DFT results

tetragonal IrZr3 (I-42m), (411) slab by DFT (r2SCAN) → surface energy σ 1.86 J m-2
rhombohedral In2Mg3S6 (R3), (11-20) slab by DFT (r2SCAN) → surface energy σ 0.54 J m-2
tetragonal RhTa2Hf2 (I4/mmm), (103) slab by DFT (r2SCAN) → surface energy σ 2.23 J m-2
Al2BiP (I-42d), (102) surface by r²SCAN+rVV10 → surface energy σ 0.79 J m-2
Ti4WIr3 (I4/mmm), (100) surface by DFT (r2SCAN) → surface energy σ 2.42 J m-2
tetragonal Cd2CuBS4 (I-4), (103) slab by DFT (r2SCAN) → surface energy σ 0.55 J m-2
tetragonal GdSF (gadolinium fluorosulfide) (P4/nmm), (001) slab by DFT (r2SCAN) → surface energy σ 0.56 J m-2
Tl3AsS3 (R3m), (11-23) surface by r²SCAN+rVV10 → surface energy σ 0.30 J m-2